Calculated properties

According to r²SCAN+rVV10, the reaction N-[C3H7Cl2Si]* + MoO2Cl2 → N-MoOCl2(O[C3H7Cl2Si])* at a full inhibitor layer of trichloro(propyl)silane (bound by Si(nPr)Cl3 + H* → SiC3H7Cl2* + HCl; 2.6 per nm²) on a-Si3N4 surface bearing 4.3 NH2 groups and 4.3 NH groups per nm² (slab cell with a surface area of 1.16 nm²) (remark: one patch of a glass that a learned potential made; the slab has a lower form) has a Bader charge on the reacting N atom in the transition state of -2.06 e, a Bader charge on the reacting Si atom in the transition state of 2.97 e, a Bader charge on the reacting Mo atom in the transition state of 2.54 e and a Bader charge on the reacting O atom in the transition state of -1.30 e.